According to AM05, CsFe$_2$P$_2$ [I4/mmm] has a computed band gap of 0.00 eV.
At the rev-vdW-DF2 level, tellurium on the phosphorus site in Ba$_5$SbP$_2$ [Fmmm] (1 in 8) shows a density of states within about 0.4 eV of the Fermi level of 0.615 states/eV per atom.
At the r2SCAN+rVV10 level, a neutral C interstitial in CoPt6Sn [P4/mmm] (32-atom cell, from the pure elements) (remark: doubtful: it includes the strain energy of another functional's geometry) shows a formation energy of 2.60 eV.
At the HSEsol level, Pd$_2$CuSn$_4$ (10$\bar{1}$1) [R$\bar{3}$m] (11.0 Å film) shows a computed band gap of 0.00 eV.
At the PBEsol level, ZrNbV$_2$Ge$_2$ [P4mm] shows a density of states within about 0.4 eV of the Fermi level of 0.518 states/eV per atom.
According to vdW-DF-C09, ScGeSe$_3$ [Cmc2$_1$] has a computed band gap of 0.00 eV.
At the rVV10 level, Ti substituting for Hf (site 2 of 3) in Hf3ZrTaS10 [P3m1] (1 in 9) shows a lattice constant a of 3.611 Å, a lattice constant c of 29.26 Å, a mean distance from the doped site to its 6 nearest neighbours of 2.479 Å and a change in volume per atom of -0.888 %.
At the r2SCAN level, Co$_4$Pt$_3$ (1 0 0) [I4/mmm] (4.0 Å film) shows a magnetic moment of 1.39 μB per atom.